Simulation summary

With GGA-PBEsol, we obtain for YMn6SnSi3Ge2 [P-6m2] (remark: doubtful: it includes the strain energy of another functional's geometry) a mixing enthalpy with respect to P6/mmm YMn6Sn4Ge2 and P6/mmm YMn6Si4Ge2 of 51.04 meV/atom.